Computed values

| formula | symmetry | theory | result |
|---|---|---|---|
| TaNbAgF<sub>12</sub> | P1 | r2SCAN+D3(BJ) | calculated band gap 0.00 eV |
| BaPb<sub>2</sub> | Pnma | hybrid DFT (HSE06) | formation energy -0.55 eV/atom |